crystal; space group; system; theory; remark; result
monoclinic HfO2; P21/c; Zr on Hf's site next to interstitial Cu, charge +1; r²SCAN; -; "net Bader charge of one oxygen atom located 1.6 Å from the centre of the defect -1.30 e; net Bader charge of one oxygen atom located 1.7 Å from the centre of the defect -1.34 e; net Bader charge of one oxygen atom located 1.9 Å from the centre of the defect -1.37 e; net Bader charge of one oxygen atom located 2.5 Å from the centre of the defect -1.30 e; mean QTAIM charge q(O) of 2 atoms 2.9 Å from the centre of the defect -1.29 e; net Bader charge of one oxygen atom located 3.0 Å from the centre of the defect -1.28 e"
beta-Ga2O3; -; Al–Ti complex (Al_{Ga}–Ti_{Ga}), charge +1, on the Ga site with 6 O at 1.94 to 2.07 Å, atom: O with 1 Ga at 1.88 Å, 1 Ti at 1.89 Å and 1 Al at 1.96 Å, 1.9 Å from the defect; r²SCAN; -; "net Bader charge on O in the ground state -1.31 e; shift in the QTAIM atomic charge of O from its value in the defect-free crystal -0.01 e"
m-O2Zr; -; Hf–La complex (Hf_{Zr}–La_{Zr}), charge -1; r²SCAN; -; "O QTAIM charge (single atom, 4.1 Å from the defect centre, higher-valued of 2 site types there) -1.29 e; net Bader charge of one oxygen atom located 4.8 Å from the centre of the defect -1.35 e; net Bader charge of one zirconium atom located 5.1 Å from the centre of the defect 2.64 e"
La2O3(0001) (hexagonal, hydroxylated, 10.0 OH/nm²); -; "surface O atom (bonded to 2 La, and to W of the adsorbate; 0.2 Å above the adsorbate-free surface's top heavy atom) beside the adsorbed product of the step O-H* + WF6 → O-WF5* + HF, coverage 0.83 per nm²"; r2SCAN on r2SCAN+rVV10 geometries; "one of several forms of this termination; the surface is metastable, as it has a lower form; the product may have lower forms"; net Bader charge of the oxygen atom in the ground state -1.07 e
alpha-Al2O3; R-3c, No. 167; Cl–Zn complex (Cl_{O}–Zn_{Al}), charge 0; r²SCAN; -; "net Bader charge of one oxygen atom located 4.3 Å from the centre of the defect -1.68 e; net Bader charge of one oxygen atom located 4.8 Å from the centre of the defect -1.68 e; net Bader charge of one oxygen atom located 5.0 Å from the centre of the defect -1.68 e"
hydroxylated wurtzite ZnO(0001), with 5.6 bridging OH per nm²; -; "surface O atom (bonded to H and 2 Zn; donating an H bond to O; 0.2 Å above the adsorbate-free surface's top heavy atom) beside the adsorbed product of the step O-ZnEt* + H2O2 → O-Zn(OEt)* + H2O (earlier: ZnEt2 binds at O-H and loses Et as C2H6), coverage 0.92 per nm²"; r2SCAN on r2SCAN+rVV10 geometries; "the slab has an unscreened polarization field; the product may have lower forms"; "net Bader charge of the oxygen atom in the ground state -1.29 e; Bader charge on core-ionised O, counting the hole's positive charge -0.87 e"